Relaxed structures from a DFT study of Ag on Zn's site next to a vacancy of Zn in ZnO (P63mc)

They can include metastable forms and reference structures, such as a clean host or a free molecule. Learned potentials proposed many of the starting structures, and made any amorphous part.

A periodic cell (AgO150Zn148, charge -1), relaxed in HSEsol:
299
Lattice="16.0773 0 0 -8.0386 13.9233 0 0 0 15.5023" pbc="T T T"
Zn 9.646 1.869 -0.001
Zn 8.038 4.66 0
Zn 11.254 4.66 0
Zn -3.226 7.459 0
Zn 6.44 7.459 0
Zn 9.646 7.466 0.01
Zn -1.613 10.219 0.007
Zn 1.607 10.211 -0.001
Zn 4.827 10.219 0.007
Zn -4.846 10.299 0.039
Zn 8.06 10.299 0.039
Zn -3.185 13.04 0.004
Zn 6.4 13.04 0.004
Ag -6.432 13.482 0.422
O -0.082 1.823 1.82
O 3.296 1.823 1.82
O 1.607 4.607 1.93
O 6.444 1.833 1.955
O 9.646 1.849 1.962
O 12.847 1.833 1.955
O -1.586 4.608 1.95
O 4.8 4.608 1.95
O 8.032 4.628 1.962
O 11.259 4.628 1.962
O -3.192 7.376 1.961
O 0.009 7.404 1.96
O 3.205 7.404 1.96
O 6.406 7.376 1.961
O 9.646 7.407 1.971
O -4.764 10.105 1.985
O 7.978 10.105 1.985
O -1.586 10.189 1.971
O 1.607 10.197 1.963
O 4.8 10.189 1.971
O -6.432 12.399 1.953
O -3.182 12.959 1.968
O 0.012 12.984 1.961
O 3.202 12.984 1.961
O 6.396 12.959 1.968
Zn 0.036 3.584 2.532
Zn 3.178 3.584 2.532
Zn 4.779 0.917 2.561
Zn 8.038 0.919 2.581
Zn 11.253 0.919 2.581
Zn 14.512 0.917 2.561
Zn 6.411 3.689 2.563
Zn 9.646 3.706 2.575
Zn 12.88 3.689 2.563
Zn -1.584 6.447 2.577
Zn 1.607 6.444 2.569
Zn 4.799 6.447 2.577
Zn 8.034 6.485 2.58
Zn 11.258 6.485 2.58
Zn -3.165 9.217 2.6
Zn 6.379 9.217 2.6
Zn 0.013 9.253 2.587
Zn 3.201 9.253 2.587
Zn 9.646 9.281 2.579
Zn -4.703 11.962 2.629
Zn -1.578 12.046 2.593
Zn 4.792 12.046 2.593
Zn 7.917 11.962 2.629
Zn 1.607 12.051 2.587
O 4.844 0.907 4.531
O 8.046 0.913 4.547
O 11.245 0.913 4.547
O 14.448 0.907 4.531
O -0.006 3.686 4.507
O 3.22 3.686 4.507
O 6.435 3.701 4.534
O 9.646 3.705 4.543
O 12.856 3.701 4.534
O -1.603 6.478 4.543
O 1.607 6.471 4.536
O 4.817 6.478 4.543
O 8.037 6.488 4.549
O 11.255 6.488 4.549
O -3.197 9.252 4.565
O 0.005 9.263 4.553
O 3.209 9.263 4.553
O 6.411 9.252 4.565
O 9.646 9.264 4.552
O -4.797 12.016 4.568
O -1.597 12.046 4.556
O 4.811 12.046 4.556
O 8.011 12.016 4.568
O 1.607 12.05 4.552
O 1.607 0.884 4.844
Zn 0.01 1.819 5.118
Zn 3.204 1.819 5.118
Zn 6.43 1.844 5.148
Zn 12.861 1.844 5.148
Zn -1.596 4.611 5.136
Zn 1.607 4.595 5.122
Zn 4.81 4.611 5.136
Zn -6.432 12.96 5.13
Zn 9.646 1.85 5.161
Zn 8.035 4.629 5.156
Zn 11.256 4.629 5.156
Zn -3.207 7.396 5.173
Zn 0.005 7.401 5.157
Zn 3.209 7.401 5.157
Zn 6.421 7.396 5.173
Zn 9.646 7.411 5.169
Zn -4.816 10.165 5.181
Zn -1.601 10.193 5.178
Zn 1.607 10.196 5.172
Zn 4.815 10.193 5.178
Zn 8.03 10.165 5.181
Zn -3.21 12.99 5.166
Zn 0.002 12.985 5.17
Zn 3.212 12.985 5.17
Zn 6.424 12.99 5.166
O -0.041 1.865 7.137
O 3.255 1.865 7.137
O 6.445 1.852 7.118
O 9.646 1.856 7.127
O 12.846 1.852 7.118
O -1.616 4.644 7.107
O 1.607 4.639 7.097
O 4.83 4.644 7.107
O 8.041 4.641 7.125
O 11.25 4.641 7.125
O -3.217 7.418 7.139
O -0.001 7.421 7.124
O 3.215 7.421 7.124
O 6.431 7.418 7.139
O 9.646 7.422 7.139
O -4.818 10.181 7.144
O -1.606 10.2 7.144
O 1.607 10.203 7.138
O 4.82 10.2 7.144
O 8.032 10.181 7.144
O -6.432 12.928 7.146
O -3.205 12.98 7.131
O 0.003 12.986 7.136
O 3.211 12.986 7.136
O 6.419 12.98 7.131
Zn 1.607 0.91 7.597
Zn 4.834 0.919 7.732
Zn 8.042 0.923 7.743
Zn 11.249 0.923 7.743
Zn 14.457 0.919 7.732
Zn -0.003 3.71 7.711
Zn 3.217 3.71 7.711
Zn 6.429 3.708 7.727
Zn 9.646 3.711 7.743
Zn 12.862 3.708 7.727
Zn -1.607 6.489 7.74
Zn 1.607 6.485 7.726
Zn 4.821 6.489 7.74
Zn -4.816 12.048 7.741
Zn 8.03 12.048 7.741
Zn 8.04 6.493 7.753
Zn 11.252 6.493 7.753
Zn -3.212 9.271 7.767
Zn 0.002 9.271 7.754
Zn 3.213 9.271 7.754
Zn 6.426 9.271 7.767
Zn 9.646 9.278 7.773
Zn -1.605 12.058 7.757
Zn 1.607 12.058 7.756
Zn 4.819 12.058 7.757
O 1.607 0.929 9.632
O 4.843 0.92 9.702
O 8.046 0.928 9.708
O 11.246 0.928 9.708
O 14.448 0.92 9.702
O -0.008 3.736 9.682
O 3.222 3.736 9.682
O 6.438 3.72 9.695
O 9.646 3.718 9.711
O 12.853 3.72 9.695
O -1.614 6.511 9.707
O 1.607 6.513 9.693
O 4.829 6.51 9.707
O 8.042 6.506 9.721
O 11.249 6.506 9.721
O -3.223 9.291 9.734
O -0.002 9.286 9.719
O 3.216 9.286 9.719
O 6.437 9.291 9.734
O 9.646 9.296 9.742
O -4.813 12.063 9.709
O -1.605 12.067 9.723
O 1.607 12.066 9.722
O 4.819 12.067 9.723
O 8.027 12.063 9.709
Zn 0.001 1.859 10.236
Zn 3.213 1.859 10.236
Zn 6.437 1.865 10.313
Zn 9.646 1.863 10.33
Zn 12.854 1.865 10.313
Zn -1.616 4.648 10.309
Zn 1.607 4.65 10.291
Zn 4.83 4.648 10.309
Zn 8.039 4.647 10.33
Zn 11.252 4.647 10.33
Zn -3.219 7.433 10.34
Zn -0.001 7.426 10.327
Zn 3.215 7.426 10.327
Zn 6.433 7.433 10.34
Zn 9.646 7.438 10.346
Zn -1.609 10.212 10.342
Zn 1.607 10.21 10.338
Zn 4.823 10.212 10.342
Zn -6.432 13.004 10.268
Zn -3.22 12.993 10.336
Zn -0.001 12.999 10.335
Zn 3.215 12.999 10.335
Zn 6.434 12.993 10.336
Zn -4.825 10.229 10.368
Zn 8.039 10.229 10.368
O -0.021 1.885 12.211
O 3.235 1.885 12.211
O -6.432 13.011 12.243
O 6.446 1.876 12.275
O 9.646 1.87 12.295
O 12.845 1.876 12.275
O -1.628 4.666 12.271
O 1.607 4.663 12.252
O 4.842 4.666 12.271
O 8.043 4.662 12.295
O 11.248 4.662 12.295
O -0.004 7.435 12.292
O 3.218 7.435 12.292
O -3.224 7.454 12.306
O 6.438 7.454 12.306
O 9.646 7.46 12.313
O -1.61 10.219 12.307
O 1.607 10.215 12.302
O 4.824 10.219 12.307
O -4.83 10.263 12.338
O 8.044 10.263 12.338
O -3.229 12.997 12.303
O -0.002 13.003 12.3
O 3.216 13.003 12.3
O 6.443 12.997 12.303
Zn 1.607 0.958 12.748
Zn -0.006 3.734 12.85
Zn 3.22 3.734 12.85
Zn 4.826 0.947 12.863
Zn 8.038 0.939 12.915
Zn 11.254 0.939 12.915
Zn 14.465 0.947 12.863
Zn 6.434 3.726 12.91
Zn 9.646 3.725 12.917
Zn 12.858 3.726 12.91
Zn -1.616 6.513 12.913
Zn 1.607 6.505 12.907
Zn 4.83 6.513 12.913
Zn 8.042 6.516 12.924
Zn 11.25 6.516 12.924
Zn -3.228 9.31 12.935
Zn -0.004 9.288 12.92
Zn 3.218 9.288 12.92
Zn 6.442 9.31 12.935
Zn 9.646 9.315 12.947
Zn -1.616 12.079 12.919
Zn 1.607 12.073 12.916
Zn 4.83 12.079 12.919
Zn -4.858 12.125 12.98
Zn 8.072 12.125 12.98
O 1.607 1.084 14.686
O 4.853 0.944 14.816
O 14.439 0.944 14.816
O -0.009 3.771 14.805
O 3.223 3.771 14.805
O 8.044 0.935 14.877
O 11.248 0.935 14.877
O 6.435 3.728 14.873
O 9.646 3.726 14.881
O 12.856 3.728 14.873
O -1.622 6.522 14.875
O 1.607 6.514 14.868
O 4.836 6.522 14.875
O 8.045 6.52 14.886
O 11.246 6.52 14.886
O -3.243 9.326 14.897
O -0.006 9.288 14.884
O 3.22 9.288 14.884
O 6.457 9.326 14.897
O 9.646 9.333 14.91
O -1.602 12.074 14.884
O 1.607 12.067 14.879
O 4.816 12.074 14.884
O -4.848 12.181 14.951
O 8.063 12.181 14.951
Zn -0.054 1.927 15.436
Zn 3.268 1.927 15.436
Zn 6.433 1.869 15.5
Zn 12.859 1.869 15.5
Zn 1.607 4.647 15.474
Zn -1.61 4.659 15.496
Zn 4.824 4.659 15.496
Zn -0.003 7.428 15.499
Zn 3.217 7.428 15.499
Zn 0.006 13.004 15.499
Zn 3.209 13.004 15.499

A periodic cell (AgO150Zn148, charge -2, net moment 1 μB), relaxed in HSEsol:
299
Lattice="16.0773 0 0 -8.0386 13.9233 0 0 0 15.5023" pbc="T T T"
Zn 6.415 1.858 0.001
Zn 9.646 1.863 0.001
Zn 12.877 1.858 0.001
Zn 8.035 4.646 0.004
Zn 11.256 4.646 0.004
Zn -1.607 4.654 0
Zn 4.821 4.654 0
Zn -3.223 7.443 0.001
Zn 6.437 7.443 0.001
Zn 9.646 7.448 0.01
Zn -1.62 10.223 -0.001
Zn 4.834 10.223 -0.001
Zn -4.838 10.271 0.013
Zn 8.053 10.271 0.013
Ag -6.432 13.448 0.397
O -0.146 1.911 1.837
O 3.36 1.911 1.837
O 1.607 4.645 1.933
O 6.458 1.84 1.957
O 12.833 1.84 1.957
O 9.646 1.853 1.964
O -1.608 4.649 1.956
O 4.822 4.649 1.956
O 8.035 4.631 1.967
O 11.256 4.631 1.967
O -3.203 7.392 1.963
O 0.005 7.424 1.961
O 3.209 7.424 1.961
O 6.417 7.392 1.963
O 9.646 7.411 1.973
O -4.774 10.118 1.968
O 7.988 10.118 1.968
O -1.59 10.198 1.967
O 1.607 10.206 1.964
O 4.805 10.198 1.967
O -3.18 12.968 1.962
O 0.015 12.988 1.963
O 3.2 12.988 1.963
O 6.394 12.968 1.962
O -6.432 12.569 2.147
Zn 0.026 3.643 2.54
Zn 3.189 3.643 2.54
Zn 4.78 0.92 2.553
Zn 8.041 0.922 2.582
Zn 11.251 0.922 2.582
Zn 14.512 0.92 2.553
Zn 6.408 3.692 2.56
Zn 9.646 3.707 2.577
Zn 12.883 3.692 2.56
Zn -1.592 6.477 2.581
Zn 1.607 6.474 2.571
Zn 4.806 6.477 2.581
Zn 8.035 6.489 2.579
Zn 11.256 6.489 2.579
Zn -3.178 9.237 2.59
Zn 6.392 9.237 2.59
Zn 0.008 9.271 2.585
Zn 3.206 9.271 2.585
Zn 9.646 9.295 2.57
Zn -4.721 11.98 2.624
Zn 7.935 11.98 2.625
Zn -1.586 12.057 2.584
Zn 1.607 12.058 2.588
Zn 4.8 12.057 2.584
O 4.849 0.914 4.53
O 8.049 0.918 4.55
O 11.242 0.918 4.55
O 14.443 0.914 4.53
O -0.007 3.713 4.519
O 3.221 3.714 4.519
O 6.436 3.708 4.535
O 9.646 3.708 4.546
O 12.856 3.708 4.535
O -1.604 6.493 4.549
O 1.607 6.491 4.54
O 4.818 6.493 4.549
O 8.036 6.489 4.549
O 11.255 6.489 4.549
O 9.646 9.264 4.548
O -3.196 9.256 4.558
O 0.005 9.274 4.553
O 3.209 9.274 4.553
O 6.411 9.256 4.558
O -4.776 12.014 4.589
O 7.99 12.014 4.589
O -1.591 12.052 4.552
O 1.607 12.056 4.554
O 4.805 12.052 4.552
O 1.607 0.901 4.92
Zn -0.001 1.839 5.102
Zn 3.215 1.839 5.102
Zn 6.432 1.85 5.145
Zn 12.86 1.85 5.145
Zn -1.603 4.625 5.14
Zn 1.607 4.615 5.128
Zn 4.817 4.625 5.14
Zn -6.432 12.958 5.071
Zn 9.646 1.854 5.165
Zn 8.035 4.632 5.157
Zn 11.256 4.632 5.157
Zn -3.211 7.405 5.172
Zn 0.004 7.414 5.161
Zn 3.211 7.414 5.161
Zn 6.425 7.405 5.172
Zn 9.646 7.414 5.163
Zn -4.817 10.169 5.177
Zn -1.605 10.202 5.171
Zn 1.607 10.203 5.172
Zn 4.819 10.202 5.171
Zn 8.031 10.169 5.177
Zn -3.205 12.997 5.164
Zn 0.003 12.991 5.169
Zn 3.211 12.991 5.169
Zn 6.419 12.997 5.164
O -0.053 1.879 7.127
O 3.267 1.879 7.127
O 6.451 1.857 7.115
O 9.646 1.858 7.132
O 12.84 1.857 7.115
O 8.042 4.641 7.126
O 11.249 4.641 7.126
O -1.62 4.652 7.111
O 1.607 4.651 7.102
O 4.835 4.652 7.111
O -3.217 7.419 7.137
O -0.001 7.428 7.128
O 3.215 7.428 7.128
O 6.431 7.419 7.137
O 9.646 7.417 7.132
O -4.816 10.175 7.141
O -1.603 10.202 7.138
O 1.607 10.207 7.139
O 4.818 10.202 7.138
O 8.03 10.175 7.141
O -6.432 12.92 7.117
O -3.198 12.984 7.13
O 0.006 12.99 7.136
O 3.209 12.99 7.136
O 6.412 12.984 7.13
Zn 1.607 0.909 7.53
Zn 4.835 0.924 7.723
Zn 8.041 0.925 7.746
Zn 11.25 0.925 7.746
Zn 14.456 0.924 7.723
Zn -0.003 3.717 7.709
Zn 3.217 3.717 7.709
Zn 6.429 3.709 7.73
Zn 9.646 3.712 7.747
Zn 12.863 3.709 7.73
Zn -1.607 6.494 7.744
Zn 1.607 6.493 7.734
Zn 4.821 6.494 7.744
Zn -4.82 12.052 7.718
Zn 8.034 12.052 7.718
Zn 8.039 6.493 7.752
Zn 11.252 6.493 7.752
Zn -3.209 9.273 7.762
Zn 0.001 9.277 7.756
Zn 3.213 9.277 7.756
Zn 6.423 9.273 7.762
Zn 9.646 9.275 7.76
Zn -1.604 12.06 7.753
Zn 1.607 12.062 7.759
Zn 4.818 12.06 7.753
O 1.607 0.929 9.586
O 4.845 0.922 9.689
O 8.045 0.928 9.711
O 11.247 0.928 9.711
O 14.447 0.922 9.689
O -0.006 3.739 9.677
O 3.22 3.739 9.677
O 6.437 3.718 9.697
O 9.646 3.716 9.714
O 12.854 3.718 9.697
O -1.612 6.508 9.709
O 1.607 6.514 9.699
O 4.826 6.508 9.709
O 8.041 6.501 9.718
O 11.251 6.501 9.718
O -3.216 9.285 9.725
O -0.001 9.286 9.72
O 3.215 9.286 9.72
O 6.43 9.285 9.725
O 9.646 9.284 9.724
O -4.813 12.06 9.688
O -1.601 12.064 9.716
O 1.607 12.068 9.723
O 4.815 12.064 9.716
O 8.027 12.06 9.688
Zn 0.011 1.853 10.218
Zn 3.204 1.853 10.218
Zn -6.432 13.012 10.248
Zn 6.431 1.861 10.319
Zn 9.646 1.86 10.335
Zn 12.861 1.861 10.319
Zn -1.612 4.644 10.313
Zn 1.607 4.647 10.296
Zn 4.826 4.644 10.313
Zn 8.037 4.644 10.334
Zn 11.255 4.644 10.334
Zn -3.219 7.43 10.341
Zn -0.002 7.427 10.333
Zn 3.216 7.427 10.333
Zn 6.433 7.43 10.341
Zn 9.646 7.433 10.345
Zn -4.827 10.226 10.344
Zn -1.611 10.214 10.344
Zn 1.607 10.212 10.342
Zn 4.825 10.214 10.344
Zn 8.041 10.226 10.344
Zn -3.223 12.994 10.319
Zn -0.003 12.999 10.339
Zn 3.217 12.999 10.339
Zn 6.437 12.994 10.319
O -0.024 1.883 12.184
O 3.238 1.883 12.184
O -6.432 13.011 12.217
O 6.442 1.871 12.278
O 9.646 1.863 12.298
O 12.85 1.871 12.278
O -1.624 4.66 12.272
O 1.607 4.66 12.254
O 4.838 4.66 12.272
O 8.041 4.652 12.298
O 11.251 4.652 12.298
O -3.222 7.442 12.303
O -0.003 7.434 12.295
O 3.217 7.434 12.295
O 6.436 7.442 12.303
O 9.646 7.442 12.307
O -4.83 10.236 12.303
O -1.61 10.218 12.305
O 1.607 10.215 12.305
O 4.824 10.218 12.305
O 8.044 10.236 12.303
O -3.223 12.998 12.276
O -0.003 13 12.301
O 3.217 13 12.301
O 6.437 12.998 12.276
Zn 1.607 0.957 12.766
Zn 4.81 0.94 12.867
Zn 8.033 0.936 12.919
Zn 11.259 0.936 12.919
Zn 14.481 0.94 12.867
Zn -0.001 3.716 12.861
Zn 3.216 3.716 12.861
Zn 6.427 3.719 12.916
Zn 9.646 3.72 12.92
Zn 12.864 3.719 12.916
Zn -1.613 6.505 12.916
Zn 1.607 6.498 12.912
Zn 4.827 6.505 12.917
Zn 8.04 6.509 12.925
Zn 11.252 6.509 12.925
Zn -3.231 9.305 12.929
Zn -0.006 9.289 12.924
Zn 3.22 9.289 12.924
Zn 6.446 9.305 12.929
Zn 9.646 9.307 12.934
Zn -1.626 12.082 12.922
Zn 1.607 12.075 12.921
Zn 4.84 12.082 12.922
Zn -4.857 12.109 12.953
Zn 8.072 12.109 12.953
O 1.607 1.173 14.665
O 4.842 0.938 14.817
O 14.449 0.938 14.817
O -0.015 3.785 14.808
O 3.229 3.785 14.808
O 8.041 0.937 14.879
O 11.25 0.937 14.879
O 6.434 3.721 14.876
O 9.646 3.72 14.883
O 12.858 3.721 14.876
O -1.617 6.517 14.876
O 1.607 6.521 14.871
O 4.831 6.517 14.876
O 8.043 6.503 14.887
O 11.248 6.503 14.887
O -3.224 9.293 14.887
O -0.004 9.291 14.886
O 3.218 9.291 14.886
O 6.438 9.293 14.887
O 9.646 9.296 14.894
O -4.783 12.086 14.881
O -1.594 12.075 14.882
O 1.607 12.071 14.882
O 4.808 12.075 14.882
O 7.998 12.086 14.881
Zn -0.022 1.917 15.459
Zn 3.236 1.917 15.459
Zn 1.607 4.642 15.472
Zn -0.004 7.43 15.498
Zn 3.218 7.43 15.498
Zn 1.607 10.215 15.501
Zn -3.219 13.023 15.494
Zn 0.001 13.006 15.5
Zn 3.213 13.006 15.5
Zn 6.434 13.023 15.494
